DFT results

monoclinic MgP₄ (P2₁/c, #14), element: Cu; the filling of voids (a learned potential's choice of filling); Cu atoms taken up per formula unit: 0.67